MoPd2 in I4/mmm, #139; HSE06 hybrid DFT; elastic constant C33: 326.3 GPa; elastic constant C44: 112.6 GPa; Poisson's ratio (Hill average): 0.307; longitudinal speed of sound in a polycrystal: 5.481 km/s; transverse speed of sound in a polycrystal: 2.891 km/s; elastic Debye temperature: 392.1 K